{"formula": "ScNiAl2", "sg": "Cmcm", "xc": "DFT-HSE06", "remark": "doubtful: it includes the strain energy of another functional's geometry", "formation energy [eV per atom]": -0.73}
{"formula": "Mg2CdHgTeSe3", "sg": "P1", "xc": "PET-OMAD-S (machine-learned potential)", "formation energy [eV per atom]": -0.72}
{"formula": "Rb2TeCl6", "sg": "I4/m", "xc": "DFT-HSE06", "formation energy [eV per atom]": -1.31, "measured": "Rb2TeCl6 (Fm-3m): formation enthalpy -1237 kJ/mol (single crystal, 298 K)"}
{"formula": "C54 Al2Ru", "xc": "MACE-MPA-0 (machine-learned potential)", "formation energy [eV per atom]": -0.67}